Crystal; Functional; Remark; Result
SrZn2As2(0001)/rhombohedral Al2O3(0001); r²SCAN+rVV10; -; "work of separation 1.05 J/m²; shortest distance across 2.05 Å; interface dipole 0.229 eV"
P63/mmc Ru(10-10) on P63/mmc SrAgP(10-10); r²SCAN+rVV10; this method failed a lab check: work of separation; work of separation 2.33 J/m²
P63/mmc Be(0001) on Pbcn CaNb2O6(100); r²SCAN+rVV10; this method failed a lab check: work of separation; work of separation 0.380 J/m²
V3B2(201)/Au(110); r²SCAN+rVV10; -; "work of separation 3.24 J/m²; shortest distance across 2.21 Å; contact potential -0.451 eV"
W2C(010)/Ba2PCl(0001); r²SCAN+rVV10; this method failed a lab check: work of separation; work of separation 0.993 J/m²
GaAs(110)/ScAlO3(100); r²SCAN+rVV10; -; "work of separation 0.585 J/m²; shortest distance across 1.96 Å; interface dipole 0.750 eV"
film of W(110) on Ti-terminated Ti2AlC(0001); r²SCAN+rVV10; -; "work of separation 5.85 J/m²; work of adhesion (at most twice the metal's surface energy) 5.85 J/m²; contact angle 60.3 degrees; spacing 2.34 Å"
WO3(001)/Ag2BaSnSe4(001); r²SCAN+rVV10; -; "work of separation 0.766 J/m²; shortest distance across 2.79 Å; interface dipole 1.15 eV"
Cs2PtCl6(110)/CuGaS2(110); r²SCAN+rVV10; -; "work of separation 0.319 J/m²; shortest distance across 2.42 Å; interface dipole -0.285 eV"
Ca2Ge(100)/AgI(100); r²SCAN+rVV10; -; "work of separation 1.22 J/m²; shortest distance across 2.45 Å; interface dipole -1.42 eV"
Pnnm OsP2(101) on C2/m Ga2O3(100), fit 2; r²SCAN+rVV10; -; "work of separation 0.756 J/m²; shortest distance across 2.52 Å; interface dipole 0.568 eV"
Fm-3m CoSi2(110) on P6422 TaSi2(10-10); r²SCAN+rVV10; -; "work of separation 3.35 J/m²; shortest distance across 2.33 Å; contact potential 1.15 eV"
P4/mbm Mo3B2(100) on Pnma Ni2Si(001); r²SCAN+rVV10; -; "work of separation 5.01 J/m²; shortest distance across 1.91 Å; contact potential -0.724 eV"
SnSe(010) (Cmcm)/Na2Te(111); r²SCAN+rVV10; -; "work of separation 0.379 J/m²; shortest distance across 2.97 Å; interface dipole 0.753 eV"
HfW2(100)/PaN(100); r²SCAN+rVV10; -; "work of separation 3.48 J/m²; shortest distance across 2.11 Å; contact potential 1.48 eV"
LaSb(100)/SrTiO3(110); r²SCAN+rVV10; this method failed a lab check: work of separation; work of separation 0.950 J/m²
NbB2(11-20)/Nb5Si3(101); r²SCAN+rVV10; -; "work of separation 4.20 J/m²; shortest distance across 2.01 Å; contact potential 1.23 eV"
PbZrO3(100)/CdTe(110); r²SCAN+rVV10; -; "work of separation 0.325 J/m²; shortest distance across 2.24 Å; interface dipole -0.310 eV"
R-3m RbTbSe2(0001) on P63/mmc MnTe(0001), fit 2; r²SCAN+rVV10; -; "work of separation 0.312 J/m²; shortest distance across 3.90 Å; interface dipole -3.06 eV"
BaNiO3(10-10)/Li2PdO2(001); r²SCAN+rVV10; -; "work of separation 1.20 J/m²; shortest distance across 1.96 Å; interface dipole -1.33 eV"
TbHg(110)/PtSe2(0001); r²SCAN+rVV10; -; "work of separation 1.51 J/m²; shortest distance across 2.73 Å; contact potential -1.28 eV"
V3Sn(111)/CsICl2(01-12); r²SCAN+rVV10; this method failed a lab check: work of separation; work of separation 2.21 J/m²
Hf3Al3C5(0001)/Hf(0001); r²SCAN+rVV10; -; "work of separation 3.30 J/m²; shortest distance across 2.83 Å; contact potential -1.36 eV"
P-3m1 Ge2As2Te5(0001) on P63/mmc MoTe2(0001); r²SCAN+rVV10; -; "work of separation 0.285 J/m²; shortest distance across 3.82 Å; interface dipole 0.00819 eV"
Al(111)/Ti2InN(0001); r²SCAN+rVV10; -; "work of separation 3.70 J/m²; shortest distance across 2.59 Å; contact potential -0.757 eV"
K2Te(111)/hexagonal BN(0001); r²SCAN+rVV10; -; "work of separation 0.220 J/m²; shortest distance across 3.12 Å; interface dipole -0.0686 eV"
Ti3Al(10-10)/NbO2(100); r²SCAN+rVV10; this method failed a lab check: work of separation; work of separation 3.57 J/m²
Ba3As2O8(01-12)/Bi2Al4O9(100), fit 2; r²SCAN+rVV10; -; "work of separation 1.13 J/m²; shortest distance across 1.84 Å; interface dipole -0.124 eV"
RbTbS2(10-11)/Si(100); r²SCAN+rVV10; -; "work of separation 1.00 J/m²; shortest distance across 2.21 Å; interface dipole -2.34 eV"
Pmc21 ScAlN2(010) [wurtzite (10-10)] on Pnma SrY2O4(001); r²SCAN+rVV10; -; "work of separation 1.94 J/m²; shortest distance across 2.08 Å; interface dipole 0.421 eV"
Ti6Ge5(110)/ZrN(100); r²SCAN+rVV10; -; "work of separation 2.11 J/m²; shortest distance across 2.13 Å; contact potential 2.39 eV"
Pt(110)/RuSb2(110), fit 2; r²SCAN+rVV10; this method failed a lab check: work of separation; work of separation 3.23 J/m²